First-principles data

Task: estimate the HSE06 hybrid DFT result for the nickel bismuth selenide NiBiSe (space group P2₁3) (remark: doubtful: it includes the strain energy of another functional's geometry).
Answer: E_f -0.28 eV/atom

Task: estimate the LAK result for the barium lead zirconium oxide BaPb₂Zr₃O₉ (space group C2) (remark: doubtful: it includes the strain energy of another functional's geometry).
Answer: enthalpy of mixing ΔH_mix from the Amm2 end members PbZrO₃ and BaZrO₃ 3.615 meV/atom

Task: estimate the DFT (PBEsol) result for Ir₄AgCu intermetallic (space group Amm2).
Answer: volume per atom 14.1 Å^3/atom

Q: What does HSE06 hybrid DFT give for a (110)-oriented surface of VPt₈ intermetallic (space group I4/mmm) (11.7 Å thick film)?
A: The E_vac − E_F is 5.41 eV.

Q: What does HSE06 hybrid DFT give for a magnesium substitutional on indium in indium gallium aluminum arsenide InGa₂AlAs₄ (space group P4̄2m) (1 in every 4 substituted) (remark: doubtful: it includes the strain energy of another functional's geometry)?
A: The substitutional energy is 0.52 eV.

Task: estimate the MS-PBEl result for the neutral selenium vacancy (next to 1 Ta and 2 W) in a sheet of WTaS₂Se₂ (relative to the pure elements, supercell of 36 atoms) (remark: doubtful: it includes the strain energy of another functional's geometry).
Answer: formation energy 2.56 eV

Q: What does r²SCAN+rVV10 give for the neutral oxygen vacancy (site 7 of 8) in TiGeO₄ (space group Cm) (relative to the pure elements, supercell of 36 atoms)?
A: The formation energy is 4.31 eV.

Task: estimate the MACE-MPA-0 (machine-learned potential) result for NbYN₂O (space group Pmc2₁).
Answer: volume per atom 13.5 Å^3/atom